{"formula": "hexagonal Y₂Pd₆Sb₃", "sg": "P-62m", "xc": "DFT-r2SCAN", "remark": "metallic, and in good metals electrons carry most of the heat", "B/G": 4.31, "longitudinal sound velocity [km/s]": 3.98, "transverse acoustic velocity [km/s]": 1.68, "average sound velocity [km/s]": 1.90, "Debye temperature [K]": 206, "κ_ph,min [W m⁻¹ K⁻¹]": 0.54}
{"formula": "rhombohedral ThHSI", "sg": "R3m", "xc": "r²SCAN+rVV10", "cell volume per atom [Å3/atom]": 25.1}